First-principles data

When HfScIr₂ (P4/mmm) is calculated with DFT (r2SCAN), the density of states within about 0.4 eV of the Fermi level is 0.673 states/eV per atom and the energy relative to the Fm-3m order is 5.083 meV/atom. When Ba₅Ga₅Sn (P6̄m2) (ε_biax = +1.2% in the (0001) plane) is calculated with hybrid DFT (HSE06), the density of states within about 0.4 eV of the Fermi level is 0.307 states/eV per atom, the energy relative to the unstrained cell is 2.503 meV/atom and the mean in-plane stress, positive in tension is 0.842 GPa.